RPBE predicts that Nb₅TaCo₂S₁₂ (P321, no. 150) (remark: doubtful: it includes the strain energy of another functional's geometry) has a mixing energy relative to CoTa₃S₆ and CoNb₃S₆ in the P6322 structure of 0.989 meV/atom.